Simulation summary

compound, symmetry, system, functional, remark, result
NH3 on an otherwise clean Cu(110) surface, -, associative (non-dissociative) adsorption at 0.93 nm⁻², r2SCAN+rVV10, -, net Bader charge on the adsorbate 0.10 e; work function change on adsorption -0.82 eV
dissociative electron attachment to gas-phase BCl2Br yielding Cl⁻ and BClBr, -, -, r2SCAN-D4//ωB97X-D3(BJ), not checked against measurements, thermochemical threshold energy at 0 K 1.34 eV
fcc-Al Σ9 ATGB with boundary planes (11 11 -1) and (-1-11) and rotation axis [1-10], -, -, r2SCAN meta-GGA, -, shortest Al-Al distance 2.56 Å
non-crystalline HfO2 with 6.7 surface OH groups per square nanometer, -, "reaction C4H10N* + H2O → BuNH2 + OH* at a full inhibitor layer of butylamine (bound by BuNH2 + OH* → C4H10N* + H2O; 4.2 per nm²), cell footprint 1.19 nm², gas pressure set to 10 Pa", transition-state theory on HSE06-D3(BJ)//r2SCAN+rVV10, r2SCAN+rVV10 missed its lab check on layers' densities and losses; a higher saddle may lie on the way; a lower path may exist; an unconfirmed saddle; one patch of a glass that a learned potential made; with estimated vibrations, "log10 of the net rate per site in s⁻¹, ignoring competing reactions (150 °C) -0.9; log10 of the net rate per site in s⁻¹, ignoring competing reactions (250 °C) -0.1; log10 of the net rate per site in s⁻¹, ignoring competing reactions (350 °C) 0.4; log10 of the net rate per site in s⁻¹, ignoring competing reactions (450 °C) 0.9"
the reaction cyclo[CH2CH2CH2CH2CH2]* → cyclo[CH2CH2CH2CH2CH]* + H* on Si-terminated hexagonal MoSi2(10-11), -, -, r2SCAN+rVV10//rev-vdW-DF2, not checked against measurements, reaction energy (each species adsorbed separately) -0.53 eV
cubic Mo3Al, No. 223, "Al_i, most favourable hollow-site position identified, excluding dumbbell configurations", PBEsol + dilute-defect thermodynamics, not checked against measurements, effective (Arrhenius) formation energy at 300 °C (stoichiometric crystal) 7.19 eV; effective (Arrhenius) formation energy at 300 °C (0.2 at.% excess Al) 6.17 eV; effective (Arrhenius) formation energy at 300 °C (0.2 at.% excess Mo) 8.20 eV
elementary step CCHC(CC)CHCHCC* + * → CCHCCHCHCC* + C2* on Ru(0001), -, -, harmonic transition-state theory on optB88-vdW//rev-vdW-DF2, the same calculation in rev-vdW-DF2 missed its lab check on barriers, "log10 of the forward rate constant in s⁻¹ (200 °C) 0.6; log10 of the forward rate constant in s⁻¹ (300 °C) 2.9; log10 of the forward rate constant in s⁻¹ (400 °C) 4.4; log10 of the backward rate constant in s⁻¹ (300 °C, per site at unit coverages) 3.6"
"NiCp2 adsorbed on Si(100)-(2×1), with one OH and one H on each dimer, and every OH on the same side of the row", -, associative (non-dissociative) adsorption at 0.85 nm⁻², r2SCAN+rVV10, "not checked against measurements; at best metastable, as a reacted form is lower in r2SCAN+rVV10", adsorption energy (negative if bound) -0.61 eV
amorphous InGaZnO4, -, "O atom (bonded to 1 In, 1 Ga and 3 Zn; 3.32 Å from the defect) at an O vacancy (charge +2; the missing O was bonded to 1 Ga and 3 Zn; nearest metals Zn at 2.1 Å, Zn at 2.6 Å, Zn at 2.7 Å, Ga at 2.9 Å and In at 3.5 Å)", r2SCAN meta-GGA, "not checked against measurements; a learned potential made the glass; without the cell's charged background, about 0.2 eV higher per unit of positive charge; with the core hole its sign may differ", initial-state O 1s binding-energy shift (relative to its element's mean in the defect-free film) 0.42 eV; initial-state O 1s binding-energy shift (relative to the same atom without the defect) 0.20 eV
the reaction cyclo[C(CH2CH3)(O)CCHCHCHCH]* + O* → cyclo[C(CH2CH3)(O)CCCHCHCH]* + OH* on Mo(321), -, -, r2SCAN+rVV10//rev-vdW-DF2, the same calculation in rev-vdW-DF2 missed its lab check, activation barrier from the separately adsorbed reactants 1.36 eV
Ir self-diffusion along a Σ5 (310)[001] symmetric tilt GB in face-centered cubic Ir, -, -, GGA-PBEsol, the same calculation in r2SCAN missed its lab check, activation energy including any defect formation (along [001]) 2.19 eV; activation energy including any defect formation (along [1-30]) 2.11 eV; activation energy in the easiest direction minus the bulk's -2.59 eV
α-AlF3(01-12) at its fivefold site, -, "reaction Al* + F* + SiCl4(g) → AlCl* + SiFCl3(g) at a top Al atom (originally bonded to 5 F), 1.92 nm² cell", HSE06-D3(BJ)//r2SCAN+rVV10, not checked against measurements; a state may be metastable, reaction energy of the ligand's uptake 0.47 eV
the reaction Mo((CH3)3CNH)N* + H* → MoN* + (CH3)3CNH2* on Mo/N-terminated β-Mo2N(001), -, -, harmonic transition-state theory on RPBE//rev-vdW-DF2, "the saddle is only one stage's, and another may be higher; DFT didn't follow the whole path", "log10 of the forward rate constant in s⁻¹ (200 °C, per site at unit coverages) -7.2; log10 of the forward rate constant in s⁻¹ (300 °C, per site at unit coverages) -3.7; log10 of the forward rate constant in s⁻¹ (400 °C, per site at unit coverages) -1.2; log10 of the backward rate constant in s⁻¹ (300 °C, per site at unit coverages) 4.7"
single Zn atom on freestanding 1T-ZrS2 monolayer with two S vacancies at nearest sites on opposite faces, -, -, rev-vdW-DF2 on r2SCAN+rVV10 geometries, not checked against measurements; the empty opening is metastable, barrier to pass through the sheet from where it lands 0.77 eV
polar orthorhombic (Pca21) Hf0.5Zr0.5O2 with Ga on 6.25% of the cation sites and compensating vacancies on 1.56% of the O sites, -, "(001) film at +2% biaxial strain, one quasi-random Hf15Zr15Ga2O63 cell, uniform polarization reversal through the tetragonal structure", r2SCAN+rVV10, the tetragonal structure is distorted, mean travel of the anions relative to the cations 0.425 Å; effective charge of an anion over its travel -1.87 e
gaseous Rh(CH2CHCH2)2(HCOO), -, -, ωB97X-D3(BJ), -, dipole moment 2.96 D